Simulation summary

GaN, calcium incorporated on the gallium sublattice paired with iron incorporated on the gallium sublattice, charge -1, spin 5/2, about Cs symmetry, nucleus: Ga with 4 N at 1.95 to 1.96 Å, 3.16 Å from the atom with the most spin by PBEsol on HSE06 geometries (remark: the isotropic part lacks core polarization) => isotropic hf interaction constant a of ⁶⁹Ga 10.2 MHz, anisotropic part (A∥ − a_iso)/2 of the ⁶⁹Ga hyperfine interaction 0.99 MHz